{"formula": "NaTlSb2Te4", "sg": "C2/m, #12", "xc": "PBE+D3", "electron effective mass m* [m_0]": 0.15}
{"formula": "Ge2ZrHfO6", "sg": "Pmm2, #25", "xc": "r²SCAN", "electron effective mass m* [m_0]": 0.52}
{"formula": "Mg3Zn2O5", "sg": "R-3m, #166", "xc": "AM05", "electron effective mass m* [m_0]": 0.32}
{"formula": "Ga6AlP2As5", "sg": "R3m, #160", "xc": "PBEsol", "electron effective mass m* [m_0]": 0.06}
{"formula": "In3AlGa2S3Se3", "sg": "Cm", "xc": "r2SCAN+D3(BJ)", "electron effective mass m* [m_0]": 0.20}
{"formula": "ScB7N8", "sg": "Cm, #8", "xc": "LDA", "remark": "doubtful", "electron effective mass m* [m_0]": 3.40}
{"formula": "Ba2BiTaS6", "sg": "R-3, #148", "xc": "PBE", "electron effective mass m* [m_0]": 0.21}
{"formula": "ZrCl4", "sg": "P2/c, #13", "xc": "PBE", "remark": "doubtful", "electron effective mass m* [m_0]": 3.85}
{"formula": "Ba2LaNbO6", "sg": "C2/m", "case": "-3.6% biaxial strain in the (001) plane, other dimensions held", "xc": "PBEsol", "electron effective mass m* [m_0]": 0.75}
{"formula": "HfSe2", "case": "sheet", "xc": "r²SCAN", "electron effective mass m* [m_0]": 0.37}
{"formula": "Ruddlesden-Popper Sr2ZrO4", "sg": "I4/mmm, #139", "case": "at 12 gigapascals", "xc": "rVV10", "remark": "doubtful", "electron effective mass m* [m_0]": 0.50}
{"formula": "Sn2Ge3Te5", "sg": "C2/m", "xc": "rev-vdW-DF2", "remark": "doubtful", "electron effective mass m* [m_0]": 0.09}
{"formula": "LaBi2AlO6", "sg": "R3, #146", "xc": "PW91", "electron effective mass m* [m_0]": 0.89}
{"formula": "NaInO2", "sg": "R-3m", "case": "+2% uniaxial strain along [11-20]", "xc": "PBEsol", "electron effective mass m* [m_0]": 0.27}
{"formula": "KLiHI", "sg": "P4mm, #99", "case": "biaxially strained by +3% in the (100) plane, cell otherwise fixed", "xc": "PBE+D3(BJ)", "electron effective mass m* [m_0]": 0.61}
{"formula": "PAsO4", "sg": "Pnma", "case": "-2.4% biaxial strain in the (001) plane", "xc": "r2SCAN+rVV10", "electron effective mass m* [m_0]": 1.15}
{"formula": "beta-Li2SO4", "sg": "P21/c", "xc": "PBEsol", "electron effective mass m* [m_0]": 0.64}
{"formula": "Ge4S2SeTe", "sg": "Pm, #6", "xc": "PBE", "remark": "doubtful", "electron effective mass m* [m_0]": 0.56}
{"formula": "SiGeN2O", "sg": "P21, #4", "xc": "PBE", "electron effective mass m* [m_0]": 0.43}
{"formula": "KSr2AsCl2", "sg": "P-6m2, #187", "xc": "PBE+D3(BJ)", "electron effective mass m* [m_0]": 0.27}
{"formula": "In3GaSe2S2", "sg": "P3m1, #156", "xc": "r2SCAN+rVV10", "electron effective mass m* [m_0]": 0.14}
{"formula": "Pb3STe2", "sg": "I4/mmm", "case": "+0.8% biaxial strain in the (001) plane", "xc": "r²SCAN", "electron effective mass m* [m_0]": 0.20}
{"formula": "In2PI", "sg": "P-6m2, #187", "case": "at 2 gigapascals", "xc": "rev-vdW-DF2", "remark": "doubtful: the gap is so narrow that the bands may be inverted", "electron effective mass m* [m_0]": 1.46}
{"formula": "Na2SeO", "sg": "P31m, #157", "xc": "PBE", "electron effective mass m* [m_0]": 0.42}
{"formula": "Pb2SnTiO6", "sg": "P4/mmm, #123", "xc": "PBE", "remark": "doubtful", "electron effective mass m* [m_0]": 0.76}
{"formula": "La2PbSnO6", "sg": "I4/m, #87", "xc": "PBE", "electron effective mass m* [m_0]": 1.44}
{"formula": "hexagonal La2O3", "case": "biaxially strained by -4.5% in the (11-20) plane, cell otherwise fixed", "xc": "PBE", "remark": "doubtful", "electron effective mass m* [m_0]": 1.41}
{"formula": "NaBiF6", "sg": "Fm-3m", "case": "on the lattice of NaSbF6", "xc": "LDA", "electron effective mass m* [m_0]": 0.86}
{"formula": "In2ScAlO6", "sg": "Cm, #8", "xc": "PBE", "electron effective mass m* [m_0]": 0.30}
{"formula": "Sc5GaN6", "sg": "C2/m, #12", "xc": "PBEsol", "remark": "doubtful: the gap is so narrow that the bands may be inverted", "electron effective mass m* [m_0]": 0.26}
{"formula": "B4N3As", "sg": "P-6m2, #187", "case": "using the B4N3P cell parameters", "xc": "rev-vdW-DF2", "remark": "doubtful: the gap is so narrow that the bands may be inverted", "electron effective mass m* [m_0]": 0.09}
{"formula": "GaAl4P5", "sg": "Imm2, #44", "case": "uniaxial strain ∥ [010]: +1%, transverse dimensions constant", "xc": "PBE+D3(BJ)", "remark": "doubtful", "electron effective mass m* [m_0]": 0.34}